First-principles data

r2SCAN gives the (100) surface of Si2CGe (Fmm2) (3.5 Å film) an avg. NN distance rNN of 1.859 Å, a slab thickness between the outermost nuclei of 3.342 Å and a closest atom–atom distance of 1.801 Å.
HSE06 predicts that rhombohedral HgZn2S2Se(11-20) (R3m, #160) (9.8 Å film) has an avg. NN distance rNN of 2.375 Å, a slab thickness between the outermost nuclei of 9.003 Å and a closest atom–atom distance of 2.259 Å.
HSE06+D3 gives a two-dimensional structure of rhombohedral SbSeCl (R-3m, #166) (2 layers) an avg. NN distance rNN of 2.790 Å, an out-of-plane distance between the outermost atoms of 9.487 Å and an avg. interlayer spacing of 6.326 Å.
r2SCAN gives tetragonal Mg4LaIr2(001) (P42/mnm, #136) (10.0 Å film) an avg. NN distance rNN of 2.693 Å, a slab thickness between the outermost nuclei of 8.166 Å and a closest atom–atom distance of 2.578 Å.
r2SCAN gives tetragonal La4YAu5(110) (P4/mmm, #123) (10.4 Å film) an avg. NN distance rNN of 3.045 Å, a slab thickness between the outermost nuclei of 8.258 Å and a closest atom–atom distance of 2.906 Å.
r2SCAN predicts that hexagonal Cr2MoVN4(11-20) (P-6m2, #187) (4.1 Å film) has an avg. NN distance rNN of 1.953 Å, a slab thickness between the outermost nuclei of 2.689 Å and a closest atom–atom distance of 1.885 Å.
r2SCAN gives hexagonal HfTiN2(11-20) (P63/mmc, #194) (7.7 Å film) an avg. NN distance rNN of 2.079 Å, a slab thickness between the outermost nuclei of 6.194 Å and a closest atom–atom distance of 1.959 Å.
r2SCAN gives the (001) surface of SrMoF6 (Fm-3m) (13.0 Å film) an avg. NN distance rNN of 2.000 Å, a slab thickness between the outermost nuclei of 12.59 Å and a closest atom–atom distance of 1.865 Å.